First-principles data

compound & symmetry & method & remark & mixing energy relative to WMn$_{2}$Si and MoMn$_{2}$Si in the P4/mmm structure [meV atom⁻¹] \\
\hline
MoW$_{2}$Mn$_{6}$Si$_{3}$ & C2/m & LDA & doubtful: it includes the strain energy of another functional's geometry & 0.304 \\